First-principles data

* AgSnVO5 (C2/c): r2SCAN shifted to the HSE06 gap refractive index at long wavelengths 2.07, electronic permittivity 4.30, refractive index at 589 nm 2.15, birefringence at long wavelengths 0.086, birefringence at 589 nm 0.107, Abbe number 18
* Ag₂Cr₂SbS₆ (C2/m, #12): r2SCAN nearest neighbours (Ag–S) 2.35 Å, nearest neighbours (Cr–S) 2.38 Å, nearest neighbours (Sb–S) 2.60 Å
* Li₄MnTaO₆ (C2, #5): r2SCAN+U electron density of states mass 2.4 m_e, effective density of conduction states at 300 K 9.2e+19 per cm³, distance to the next conduction band of its spin 2.15 eV, distance to the conduction bottom of the other spin 1.24 eV, hole mass 2.7 m_e, hole density of states mass 1.9 m_e
* K₂Al(SO₄)F₃ (Pbcn, #60): r2SCAN shifted to the HSE06 gap refractive index at 589 nm (along a) 1.49, refractive index at 589 nm (along b) 1.48, refractive index at 589 nm (along c) 1.48; vs experimental value: K2Al(SO4)F3 (phase not stated): refractive index 1.445 (at 589 nm, only one index listed)
* Ti₂W (I4/mmm, #139): r2SCAN states at the Fermi level 1.15 per eV per atom
* NiFe₃Sb₂(PO₄)₆ (R3, #146), 121Sb Mössbauer spectrum: r2SCAN mean isomer shift against InSb -8.53 mm/s
* Rb₃Dy₃US₈ (R-3m, #166): r2SCAN+rVV10 electrons per atom (filled shells, Rb 4p) 6.0, band centre from the valence band top (filled shells, Rb 4p) -11.42 eV, electrons per atom (filled shells, Dy 5d) 1.8, electrons per atom (filled shells, U 6d) 2.4, electrons per atom (filled shells, U 5f) 2.8, band centre from the valence band top (filled shells, U 5f) -0.88 eV
* C15 NbCo₂: r2SCAN site moments (Nb) 0.29 μB, site moments (Co) 1.60 μB
* C24H46Cl2P2Pd (P-1): r2SCAN+rVV10 electron mass (at 15° from the normal to the ac plane) 1.2 m_e, electron mass (at 12° from a) 1.4 m_e
* La3IrSn2 (Pnma): r2SCAN mean Bader charge (La) 1.38 e, mean Bader charge (Ir) -1.65 e, mean Bader charge (Sn) -1.24 e
* CsCrTe₂O₈ (P-3, #147): r2SCAN distance to the next valence band of its spin 0.13 eV
* SrAgSeBr (R-3m, #166): r2SCAN+rVV10 mean Bader basin volume (Ag) 21.8 Å³, mean Bader basin volume (Sr) 19.1 Å³, mean Bader basin volume (Se) 30.6 Å³, mean Bader basin volume (Br) 42.2 Å³
* RbBaUO₄ (I4mm, #107): r2SCAN+U shifted to the HSE06 gap refractive index at 589 nm (across c) 1.90, refractive index at 589 nm (along c) 1.99
* Mg₄RhGa (I4/mcm, #140): r2SCAN volume 19.2 Å³ per atom
* BaPd₄P₂ (P4₂/mnm, #136): r2SCAN nearest neighbours (Pd–P) 2.40 Å, nearest neighbours (Ba–P) 3.19 Å
* ZrV4B2 (Cmmm): r2SCAN resistivity times mean free path along worst axis 17.1 ×10⁻¹⁶ Ω m²
* Li2BaTiSe4 (I-42m): r2SCAN+rVV10 electron density of states mass 4.8 m_e, effective density of conduction states at 300 K 2.7e+20 per cm³, distance to the next conduction band 0.00 eV, hole mass 0.80 m_e, hole density of states mass 0.75 m_e, effective density of valence states at 300 K 1.6e+19 per cm³
* Fr3AuSe2 (R-3c): r2SCAN+rVV10 nearest neighbours (Au–Se) 2.43 Å, nearest neighbours (Fr–Se) 3.65 Å
* Ni₂PdPt₈ (C2/m, #12): r2SCAN states at the Fermi level per eV per atom of its element (Ni 3d) 0.80, states at the Fermi level per eV per atom of its element (Pd 4d) 0.82, states at the Fermi level per eV per atom of its element (Pt 5d) 0.92
* Pt₇Zn (Fm-3m, #225): r2SCAN reflectance (450 nm) 65 %, reflectance (550 nm) 73 %, reflectance (633 nm) 78 %, reflectance (650 nm) 79 %
* Ba3F8 (Cm): HSE06 calculated least direct gap 3.24 eV
* Na₇Al₂Sb₅ (P2₁/m, #11): r2SCAN+rVV10 electron mass (along b) 0.13 m_e, electron mass (at 4° from [10−1]) 0.79 m_e, electron mass (at 8° from [101]) 3.0 m_e
* C₂₈H₁₈Br₄CuF₂N₂O₂ (C2, #5): r2SCAN+rVV10 field gradient Vzz (F) 27.4 ×10²¹ V/m², field gradient's asymmetry (F) 0.16
* Hf₂Mn₃Al (P6₃/mmc, #194): r2SCAN colour CIELAB (L*) 79, colour CIELAB (a*) 1, colour CIELAB (b*) 1, colour CIELAB (C*) 2
* Rb₃Sr₂CaCl₉ (P-3m1, #164): r2SCAN+rVV10 volume 33.5 Å³ per atom
* Mg3NiGa3 (C2/m): r2SCAN wavelength (dip in reflectance) 540 nm, reflectance (dip in reflectance) 52 %
* RbAg2F5 (C2/c): r2SCAN shifted to the HSE06 gap calculated onset above band gap 0.00 eV, onset of direct absorption at 10 per μm 2.54 eV, direct absorption at 589 nm 0.00 per μm, efficiency of an ideal solar cell 0.5 μm thick by direct absorption 11.8 %
* Mg3Cu8In (P3m1): r2SCAN volume 14.1 Å³ per atom
* C₁₃H₁₄BN₃O (P1, #1): r2SCAN+rVV10 nearest neighbours (C–H) 1.08 Å, nearest neighbours (C–N) 1.15 Å, nearest neighbours (C–C) 1.39 Å, nearest neighbours (C–O) 1.42 Å, nearest neighbours (B–O) 1.43 Å
* Sr₂NiGa (R3m, #160): r2SCAN+rVV10 nearest neighbours (Ni–Ga) 2.44 Å, nearest neighbours (Sr–Ni) 3.20 Å, nearest neighbours (Sr–Ga) 3.21 Å
* SrAg₆P₂ (P4/mmm, #123): r2SCAN nearest neighbours (P–P) 2.26 Å, nearest neighbours (Ag–P) 2.66 Å, nearest neighbours (Ag–Ag) 2.91 Å, nearest neighbours (Sr–P) 3.18 Å
* V₂RhPd₈ (C2/m, #12): r2SCAN electrons per atom (filled shells, V 3d) 3.7, band centre from the Fermi level (filled shells, V 3d) -2.09 eV, electrons per atom (filled shells, Rh 4d) 8.3, band centre from the Fermi level (filled shells, Rh 4d) -2.10 eV, electrons per atom (filled shells, Pd 4d) 9.3, band centre from the Fermi level (filled shells, Pd 4d) -3.12 eV